{"formula": "Ni3Si", "sg": "Pm-3m", "case": "interstitial Ar, another low site, Ar takes a site of Si and pushes that atom out, Ar next to 11 Ni and 2 Si, host Si/Ni displaced off the lattice sites, 0.51 Å from the nearest ideal Si site", "xc": "r2SCAN", "vibrational energy ħω of Ar in the fixed host (lowest of three modes) [meV]": 25, "vibrational energy ħω of Ar in the fixed host (middle of three modes) [meV]": 26, "vibrational energy ħω of Ar in the fixed host (highest of three modes) [meV]": 35}